Simulation summary

Ti2Hg2C (P-3m1) was studied in r2SCAN, where its energy of formation equals -0.6 eV/atom.

Within r2SCAN, MgTi₃N₄ (R-3m) is found to have an energy of formation of -1.8 eV/atom.

Within r²SCAN+rVV10, Rb₄Zr₃Se₁₄ (C2/c) is found to have an energy of formation of -1.2 eV/atom.

Within r2SCAN, ScTiB₂C (R3m) is found to have an energy of formation of -0.9 eV/atom.